Simulation summary

VASP (PBEsol with hybrid band edges) gives WS₂ (dopant: Nb, doping density: 10^20.7/cm³, growth: 1100 °C at anion share 0.9) (remark: in holes, at the solubility limit) a log10 of the doping limit per cubic centimeter of 20.57.
Our DFT code (PBEsol) gives Si: the Si(001) surface with 3 N and 2 H added, structure b355f9 a total energy change from the initial state of 0.11 eV.